{"formula": "c-In₂O₃", "case": "gallium–molybdenum defect pair (Ga_In–Mo_In), charge +1, spin 1, on the In site with 6 O at a mean 2.18 Å and the In site with 6 O at a mean 2.19 Å, about C1 symmetry, nucleus: In with 6 O at 2.13 to 2.26 Å, 3.38 Å from the atom with the most spin", "xc": "r2SCAN on HSE06 geometries", "¹¹⁵In nuclear quadrupole coupling constant [MHz]": 122, "atomic spin population (Voronoi partitioning) [electrons]": 0.011}